First-principles data

dielectric-dependent PBE0 run on a-Si0.6Sn0.4O2/GaN interface (remark: a learned potential made the glass) finished: calculated insulator gap = 6.059 eV
r2SCAN+rVV10 with HSE06 band edges run on AlInAs2 (112) [zincblende (110)]/AlGaAs2 (112) [zincblende (110)] junction, fit 2 (remark: not checked against measurements) finished: valence offset (film less substrate) = 0.13 eV, conduction offset (film less substrate) = -0.23 eV
DFT (r2SCAN) run on Mo(110) contact on 4H-SiC(0001) with Si replaced by Ge at the interface, 1.22×10¹⁴ per cm² (remark: an idealized interface; this method failed its lab check on Si and Ge) finished: energy relative to the main interface site (in place of Si, in the interior of 4H-SiC) = 0.41 eV, energy relative to the main interface site (in place of Si, in the fifth atomic layer of 4H-SiC) = 0.38 eV, energy relative to the main interface site (in place of Si, in the third atomic layer of 4H-SiC) = 0.31 eV, energy relative to the main interface site (in place of Si, in the first atomic layer of 4H-SiC) = 0.00 eV
r2SCAN+rVV10 with HSE06 band edges run on hexagonal BN (0001)/t-HfO2 (001) junction finished: valence offset (film less substrate) = 2.50 eV, conduction offset (film less substrate) = 1.71 eV
r2SCAN+rVV10 run on Cu (111) on top of Ca-terminated orthorhombic perovskite-type CaSnO3 (010) finished: spacing = 2.26 Å
r2SCAN+rVV10 with HSE06 band edges run on Ni3Se2 (10-11) on a rhombohedral BaTiO3 (11-20) substrate (remark: this method failed a lab check: a barrier's change between two metals on one substrate) finished: electron barrier = 0.39 eV, hole barrier = 3.27 eV
r2SCAN+rVV10 with HSE06 band edges run on Fm-3m TbAs(100) on P213 RuSi(100) (remark: this method failed a lab check: a barrier's change between two metals on one substrate; 4f levels left out) finished: electron barrier = 0.43 eV, hole barrier = 0.26 eV
r2SCAN+rVV10 run on W (110) on top of rhombohedral perovskite-type LaAlO3 (11−20) finished: spacing = 2.16 Å